Relaxed structures from a DFT study of the reaction CCl4(g) → CCl3* + Cl* (dissociative adsorption; CCl3 goes to the As atom and Cl to the Ga atom) at two bonded surface atoms (bare Ga and bare As) on clean GaAs(110)

They can include metastable forms and reference structures, such as a clean host or a free molecule. Learned potentials proposed many of the starting structures, and made any amorphous part.

A slab (As30CCl4Ga30H12), relaxed in r2SCAN+rVV10 with the first 24 atoms held:
77
Lattice="11.9806 0 0 0 11.2954 0 0 0 27.5" pbc="T T F"
H 0 0.529 6.033
H 3.994 0.529 6.033
H 7.987 0.529 6.033
H 1.997 3.73 6
H 5.99 3.73 6
H 9.984 3.73 6
H 0 6.176 6.033
H 3.994 6.176 6.033
H 7.987 6.176 6.033
H 1.997 9.378 6
H 5.99 9.378 6
H 9.984 9.378 6
As 0 1.412 7.282
As 3.994 1.412 7.282
As 7.987 1.412 7.282
Ga 1.997 2.824 7.282
Ga 5.99 2.824 7.282
Ga 9.984 2.824 7.282
As 0 7.06 7.282
As 3.994 7.06 7.282
As 7.987 7.06 7.282
Ga 1.997 8.472 7.282
Ga 5.99 8.472 7.282
Ga 9.984 8.472 7.282
Ga 0.001 5.572 9.24
Ga 3.992 5.574 9.243
Ga 7.987 5.572 9.241
Ga 0 11.223 9.244
Ga 3.994 11.221 9.241
Ga 7.987 11.222 9.243
As 1.997 4.16 9.294
As 5.99 4.162 9.292
As 9.984 4.162 9.292
As 1.997 9.809 9.291
As 5.99 9.808 9.292
As 9.984 9.809 9.292
As 0 1.317 11.269
As 3.994 1.319 11.261
As 7.988 1.319 11.267
Ga 1.997 2.739 11.265
Ga 5.99 2.74 11.261
Ga 9.986 2.74 11.26
As 0 6.962 11.264
As 3.993 6.961 11.271
As 7.987 6.96 11.267
Ga 1.997 8.385 11.258
Ga 5.991 8.383 11.258
Ga 9.983 8.383 11.257
As 1.995 9.826 13.247
As 5.99 9.828 13.243
As 9.984 9.82 13.249
As 1.999 4.162 13.263
As 5.988 4.171 13.262
As 9.987 4.17 13.26
Ga 0.007 5.588 13.323
Ga 3.99 5.592 13.34
Ga 7.988 5.589 13.333
Ga 3.99 11.247 13.323
Ga 7.988 11.242 13.329
Ga 11.977 11.245 13.336
Ga 5.988 2.333 14.823
Ga 9.988 2.336 14.828
Ga 2.007 7.998 14.813
Ga 5.997 8.003 14.809
Ga 9.977 7.989 14.814
Ga 1.998 2.374 14.896
As 4 1.133 15.479
As 7.988 1.149 15.489
As 11.977 1.14 15.492
As 0.004 6.811 15.47
As 4.005 6.818 15.487
As 7.984 6.802 15.487
Cl 1.778 4.26 17.203
Cl 4.465 3.781 18.22
C 2.744 3.596 18.573
Cl 2.339 1.896 18.8
Cl 2.33 4.518 20.021

A slab (As30CCl4Ga30H12), relaxed in r2SCAN+rVV10 with the first 24 atoms held:
77
Lattice="11.9806 0 0 0 11.2954 0 0 0 27.5" pbc="T T F"
H 0 0.529 6.033
H 3.994 0.529 6.033
H 7.987 0.529 6.033
H 1.997 3.73 6
H 5.99 3.73 6
H 9.984 3.73 6
H 0 6.176 6.033
H 3.994 6.176 6.033
H 7.987 6.176 6.033
H 1.997 9.378 6
H 5.99 9.378 6
H 9.984 9.378 6
As 0 1.412 7.282
As 3.994 1.412 7.282
As 7.987 1.412 7.282
Ga 1.997 2.824 7.282
Ga 5.99 2.824 7.282
Ga 9.984 2.824 7.282
As 0 7.06 7.282
As 3.994 7.06 7.282
As 7.987 7.06 7.282
Ga 1.997 8.472 7.282
Ga 5.99 8.472 7.282
Ga 9.984 8.472 7.282
Ga 0 5.574 9.242
Ga 3.994 5.573 9.239
Ga 7.986 5.575 9.245
Ga 3.995 11.222 9.243
Ga 7.987 11.22 9.241
Ga 11.979 11.22 9.241
As 1.997 4.16 9.292
As 5.991 4.16 9.292
As 9.983 4.162 9.291
As 1.997 9.811 9.291
As 5.991 9.808 9.295
As 9.983 9.808 9.292
As 3.994 1.313 11.27
As 7.987 1.311 11.268
As 11.977 1.311 11.267
Ga 1.993 2.731 11.254
Ga 5.992 2.734 11.258
Ga 9.982 2.738 11.258
As 0.003 6.969 11.264
As 3.995 6.968 11.258
As 7.986 6.966 11.271
Ga 1.998 8.391 11.26
Ga 5.992 8.391 11.269
Ga 9.984 8.387 11.262
As 1.99 4.168 13.244
As 5.994 4.171 13.248
As 9.985 4.187 13.243
Ga 0.002 5.6 13.326
Ga 3.989 5.577 13.301
Ga 7.983 5.601 13.341
As 1.999 9.819 13.261
As 5.987 9.816 13.275
As 9.985 9.816 13.261
Ga 0.002 11.238 13.335
Ga 3.995 11.243 13.341
Ga 7.988 11.235 13.335
Ga 2.006 2.344 14.818
Ga 5.993 2.346 14.822
Ga 10.007 2.359 14.804
Ga 1.99 7.979 14.82
Ga 5.976 7.984 14.849
Ga 9.976 7.986 14.833
As 0.007 1.159 15.485
As 3.998 1.156 15.495
As 8.011 1.179 15.471
As 3.977 6.758 15.457
As 7.98 6.797 15.504
As 11.975 6.793 15.49
Cl 4.567 9.028 17.874
Cl 6.491 11.148 18.211
C 5.188 10.259 19.017
Cl 3.882 0.068 19.461
Cl 5.807 9.451 20.464

A slab (As30CCl4Ga30H12), relaxed in r2SCAN+rVV10 with the first 24 atoms held:
77
Lattice="11.9806 0 0 0 11.2954 0 0 0 27.5" pbc="T T F"
H 0 0.529 6.033
H 3.994 0.529 6.033
H 7.987 0.529 6.033
H 1.997 3.73 6
H 5.99 3.73 6
H 9.984 3.73 6
H 0 6.176 6.033
H 3.994 6.176 6.033
H 7.987 6.176 6.033
H 1.997 9.378 6
H 5.99 9.378 6
H 9.984 9.378 6
As 0 1.412 7.282
As 3.994 1.412 7.282
As 7.987 1.412 7.282
Ga 1.997 2.824 7.282
Ga 5.99 2.824 7.282
Ga 9.984 2.824 7.282
As 0 7.06 7.282
As 3.994 7.06 7.282
As 7.987 7.06 7.282
Ga 1.997 8.472 7.282
Ga 5.99 8.472 7.282
Ga 9.984 8.472 7.282
Ga 0 5.573 9.242
Ga 3.993 5.572 9.241
Ga 7.988 5.572 9.242
Ga -0.001 11.222 9.244
Ga 3.993 11.221 9.239
Ga 7.988 11.222 9.244
As 1.996 4.16 9.295
As 5.991 4.161 9.294
As 9.984 4.162 9.291
As 1.996 9.809 9.291
As 5.991 9.809 9.29
As 9.984 9.808 9.294
As 3.993 1.319 11.258
As 7.988 1.32 11.268
As 11.979 1.319 11.268
Ga 1.996 2.74 11.267
Ga 5.99 2.741 11.265
Ga 9.983 2.742 11.261
As 3.993 6.962 11.264
As 7.988 6.958 11.269
As 11.979 6.958 11.27
Ga 1.993 8.381 11.255
Ga 5.994 8.381 11.254
Ga 9.984 8.383 11.262
As 1.991 9.827 13.239
As 5.994 9.825 13.237
As 1.999 4.166 13.271
As 5.987 4.168 13.269
As 9.983 4.172 13.261
Ga 0.003 5.59 13.339
Ga 3.991 5.592 13.327
Ga 7.984 5.59 13.337
As 9.982 9.82 13.256
Ga 3.993 11.238 13.311
Ga 7.989 11.245 13.331
Ga 11.976 11.247 13.333
Ga 2.007 2.337 14.85
Ga 5.982 2.333 14.838
Ga 9.981 2.339 14.829
Ga 1.98 8.006 14.812
Ga 6.007 8.006 14.81
Ga 9.983 7.989 14.824
As 3.996 1.114 15.468
As 7.986 1.148 15.492
As 11.978 1.148 15.493
As 0.001 6.801 15.493
As 3.994 6.841 15.456
As 7.985 6.801 15.492
Cl 3.697 4.439 17.64
Cl 2.087 2.206 18.573
C 3.509 3.208 18.927
Cl 4.959 2.192 18.984
Cl 3.289 4.019 20.481
